Simulation summary

Crystal; Space group; System; Functional; Remark; Direct multiphonon capture cross-section at 300 K (hole capture at charge -2) [cm²]
monoclinic HfO2; P21/c; Ni on Hf's site, net spin 1 μB at charge -1 and 2 μB at charge -2; HISS + one-dimensional multiphonon theory with HSE06 coupling; "the spin is unsure; the host also self-traps holes; near or past the s-wave limit, so it only shows fast capture; depends on where the coupling is taken; such values missed their lab check badly, and real capture can be far faster"; 1.6e-14